Computed values

1. Ag at the Σ5 (310)[001] symmetric tilt grain boundary in bcc Mo, substituting for Mo, 1.27 solute atoms per nm²: DFT (r2SCAN) minimum Ag–Mo separation 2.67 Å, net atomic charge of the Ag solute from Bader analysis -0.56 e, increase in normal expansion over the pure, solute-free grain boundary 0.02 Å